Simulation summary

m-HfO2, arsenic-for-hafnium substitution (As(Hf)), total spin moment of 1 μB in the -2 charge state and 0 μB in the -3 charge state / hybrid DFT (HSE06) (remark: one charge is never the lowest (negative U); the same atoms are lower as another defect; such barriers missed their lab check, and real ones can be far lower) / classical capture barrier from the configuration-coordinate curves (electron capture at charge -2): 0.09 eV / Marcus capture barrier (electron capture at charge -2): 0.08 eV
β-Si3N4 in P63/m, hexagonal, rhenium-for-silicon substitution (Re(Si)), total spin moment of 2 μB in the -5 charge state and 1 μB in the -6 charge state / HISS (remark: an unsure charge correction; such barriers missed their lab check, and real ones can be far lower) / classical capture barrier from the configuration-coordinate curves (electron capture at charge -5): 0.07 eV / Marcus capture barrier (electron capture at charge -5): 0.06 eV
wurtzite GaN in P63mc, hexagonal, platinum-for-gallium substitution (Pt(Ga)), total spin moment of 2 μB in the -1 charge state and 1 μB in the -2 charge state / DFT (r2SCAN) (remark: the carrier changes its orbital on the way; one charge would lose its carrier to a band; such barriers missed their lab check, and real ones can be far lower) / classical capture barrier from the configuration-coordinate curves (electron capture at charge -1): 0.30 eV / Marcus capture barrier (electron capture at charge -1): 0.28 eV / Marcus capture barrier (hole capture at charge -2): 1.16 eV
ZnGaInO4 in P2/m, monoclinic, hydrogen–oxygen defect pair (H(i)–O(i)), ordered cations, spin moment of 1 μB in the 0 charge state and 0 μB in the -1 charge state / DFT (r2SCAN) (remark: one charge is never the lowest (negative U); such barriers missed their lab check, and real ones can be far lower) / classical capture barrier from the configuration-coordinate curves (electron capture at charge 0): 0.00 eV / classical capture barrier from the configuration-coordinate curves (hole capture at charge -1): 0.01 eV
4H-SiC, cobalt at an interstitial site (Co(i)), total spin moment of 1 μB in the 0 charge state and 0 μB in the -1 charge state / hybrid DFT (HSE06) (remark: one charge is never the lowest (negative U); such barriers missed their lab check, and real ones can be far lower) / classical capture barrier from the configuration-coordinate curves (electron capture at charge 0): 0.51 eV / Marcus capture barrier (electron capture at charge 0): 0.42 eV / Marcus capture barrier (hole capture at charge -1): 2.12 eV
diamond cubic Si in Fd-3m, S on Si's site next to a vacancy of Si, net spin 0 μB at charge 0 and 1 μB at charge -1 / DD-r2SCAN (remark: the spin is unsure; a lower electronic state was found; the carrier changes its orbital on the way; such barriers missed their lab check, and real ones can be far lower) / classical capture barrier from the configuration-coordinate curves (electron capture at charge 0): 0.00 eV / Marcus capture barrier (electron capture at charge 0): 0.00 eV
alpha-quartz SiO2, interstitial oxygen (O(i)), spin-polarized, total moment 1 μB at charge state -1 and 0 μB at charge state -2, not the lowest-energy structure but a metastable one at charge state -2 / hybrid DFT (HSE06) (remark: from an extrapolated curve; such barriers missed their lab check, and real ones can be far lower) / classical capture barrier from the configuration-coordinate curves (hole capture at charge -2): 2.01 eV